DFT results

## AuP (space group P21/c)
r2SCAN+rVV10 results
calculated minimum direct energy gap: 1.49 eV

## NaCaCrVO4 (space group P2/m)
HSE results
calculated minimum direct energy gap: 2.36 eV

## NiSi2S5 (space group Cmcm)
r2SCAN+rVV10 results
calculated minimum direct energy gap: 0.76 eV

## BeSrRb2H6 (space group P21)
r²SCAN results
calculated minimum direct energy gap: 2.96 eV

## P2O5 (diphosphorus pentoxide) (space group Pmn21)
HSE results
calculated minimum direct energy gap: 7.13 eV

## Be4MgCN2 (space group R-3m)
HSE results
calculated minimum direct energy gap: 5.30 eV

## Ba3B2Se6 (space group R-3c)
HSE results
calculated minimum direct energy gap: 3.43 eV

## Y2Sr3P4 (space group C2/c)
r²SCAN results
calculated minimum direct energy gap: 1.82 eV